First-principles data

the gas-phase dissociation MoCp(NO) → Mo(NO) + Cp by ωB97M-V//ωB97X-D3(BJ) (remark: not checked against measurements; a ground state's spin is unsure; spin-contaminated) => bond dissociation energy at 0 K 3.63 eV
hydroxylated monoclinic HfO2(-111), with 2.3 terminal OH and 2.3 bridging OH per nm², surface Hf atom (bonded to 6 O, and to N of the adsorbate; 1.8 Å below the adsorbate-free surface's top heavy atom; one of 2 alike) beside the adsorbed product of the step O-Hf(NMe2)3* + O3 → O-Hf(NMe2)2(NMeCH2-OOOH)* (earlier: Hf(NMe2)4 binds at O-H and loses NMe2 as HNMe2), coverage 0.76 per nm² by r2SCAN ΔSCF on r2SCAN+rVV10 geometries (remark: its lab check passed, but had no case like this; its calibration, in a metal, may not carry over; the product may have lower forms; less sure for a transition metal in a compound) => Hf 4f7/2 binding energy (referenced to the vacuum level of the adsorbate-free surface, calibrated to one measured line) 21.36 eV
rutile SnO2 (P42/mnm), Fe on Sn's site, charge +1, spin 3/2, about D2h symmetry, nucleus: Fe with 6 O at 1.90 to 1.93 Å, part of the defect and with the most spin by PBEsol on HSE06 geometries (remark: the ground state is unsure) => ∫(ρ↑ − ρ↓) dV over the atom's Voronoi cell 2.381 electrons
an O vacancy in amorphous InGaZnO4 (cooled at 270 K/ps), 168-atom sample no. 2 by HISS + transition-state theory with r2SCAN prefactors (remark: a learned potential made the glass; not checked against measurements; corrected for the glass's own relaxation) => log10 D (cm²/s) at 100 °C, q = +2 -26.8, log10 D (cm²/s) at 200 °C, q = +2 -21.0, log10 D (cm²/s) at 300 °C, q = +2 -17.2, log10 D (cm²/s) at 400 °C, q = +2 -14.4
CH2N(a) → HCN(a) + H(a) on the Si-terminated (111) face of CoSi2 by RPBE//rev-vdW-DF2 (remark: not checked against measurements) => reaction energy with each species adsorbed separately 0.32 eV
dehydrated a-SiO2 surface carrying free OH groups (1.4 per nm²) alongside strained, exposed Si atoms, Si atom (in F3Si; bonded to 3 F, and to O of the surface) of reacted SiF4 (split into F3Si (on O) and F (on Si)), surface concentration Γ = 0.69 nm⁻² by r2SCAN ΔSCF on r2SCAN+rVV10 geometries (remark: not checked against measurements; one small patch, and a learned potential made the glass; the surface is metastable, as it has a lower form; other products may be lower) => ΔEB(Si 2p3/2) relative to Si bound to 4 F in SiF4(g) -1.33 eV, initial-state contribution to the silicon 2p3/2 chemical shift from silicon with 4 bonded fluorine neighbours in SiF4 vapour -0.08 eV, final-state component ΔE_final of the Si 2p3/2 shift from Si bonded to 4 F in SiF4 gas -1.25 eV
ordered Hf0.5Zr0.5O2 (Cmmm, No. 65), substitutional Si on the O site (SiO), Wyckoff site 4g with 1 Hf and 2 Zr neighbors at an average distance of 2.10 Å by r2SCAN with HSE06 band edges (remark: an unsure finite-size correction; the host's gap may be too narrow) => ε(6+/4+) − Ev 2.84 eV, Ec − ε(6+/4+) 2.46 eV
gaseous Ni(iPr-amd)⁻, singlet, rearranged, anion of: (N,N'-diisopropylacetamidinato)nickel by r2SCAN-D4//ωB97X-D3(BJ) (remark: lacks the spin-orbit correction) => singlet–triplet electronic energy gap (ET − ES) 0.00 eV
gas-phase reaction ReEt(CO)5 → ReEt(CO)4 + CO by r2SCAN-D4//PBE0-D3(BJ) (remark: not checked against measurements) => bond-breaking enthalpy at 298 K 132.1 kJ/mol
adlayer of Cp on Al-terminated θ-CuAl2(001), simulation cell of 1.83 nm² in the surface plane by optB88-vdW//rev-vdW-DF2 (remark: not checked against measurements; the surface itself rearranges) => adlayer formation energy per adsorbate at 4.4/nm², with gaseous CH4 and H2 as reference states 5.37 eV, adlayer formation energy per adsorbate at 4.9/nm², with gaseous CH4 and H2 as reference states 5.57 eV, adlayer formation energy per adsorbate at 5.5/nm², with gaseous CH4 and H2 as reference states 5.84 eV
bare Si0.5Ge0.5(100), with buckled dimers (p(2×2)), one impact of a neutral 25 eV Ar atom, incident along the normal, aimed at a point 0.1 Å from the highest Si atom, on a line that passes 0.10 Å from Si 0.9 Å below the top and 1.97 Å from Ge 3.1 Å below the top, slab at 0 K by r2SCAN molecular dynamics (remark: not checked against measurements; one trajectory, not a mean) => number of the slab's bonds left broken (between the atoms that remain, after relaxing) 10, number of new bonds in the slab (between the atoms that remain, after relaxing) 13
bare W(110) surface, reaction [C7H18NSi]* + Hf(NMe2)4 → NMe2* + [C7H18NSi]Hf(NMe2)3* (Hf(NMe2)4 = tetrakis(dimethylamido)hafnium) at a full inhibitor layer of (diethylamino)trimethylsilane (bound by SiMe3(NEt2) → SiC7H18N* + ½ H2; 2.0 per nm²), lateral cell area: 1.48 nm² by rev-vdW-DF2//r2SCAN+rVV10 (remark: not checked against measurements; an unconfirmed saddle) => transition-state energy relative to the separated reactants 1.81 eV
YSi (Cmcm), interstitial Y by r2SCAN + dilute-defect thermodynamics (remark: not checked against measurements) => effective E_f of the defect in stoichiometric material at low T 6.63 eV
clean TiN(100), ordered monolayer of the phosphonic acid C12H27O3P (R-PO(OH)2 → RPO3H* + ½ H2, R = dodecyl), 3.74 molecules per square nanometre, with 1 in the computational cell by optB88-vdW on rev-vdW-DF2 geometries (remark: not checked against measurements) => monolayer formation energy per molecule from the uncoated substrate and the vapor (negative values favorable) -4.53 eV
Si-substituted Pca2₁ HfO2, 6.25% of cation sites, mechanically free, single SQS configuration Hf30Si2O64, uniform polarization flip, spacer layers turn polar and polar layers turn into spacers by r2SCAN+rVV10 => VTS per cation 34.47 Å³, calculated band gap Eg (at the transition state) 5.29 eV
wurtzite ZnO (P63mc, No. 186), Li–Sn defect pair (LiZn–SnZn), charge +1, atom: Li with 4 O at 1.91 to 2.07 Å, part of the defect by r2SCAN ΔSCF (remark: such values missed their lab check, which had only other elements) => Li 1s core-level shift with respect to Li_Zn in the -1 charge state 1.03 eV, initial-state contribution to the Li 1s core-level shift relative to substitutional Li on the Zn site in charge state -1 1.03 eV, final-state relaxation contribution to the Li 1s BE shift (reference: Li on the Zn sublattice at charge -1) 0.00 eV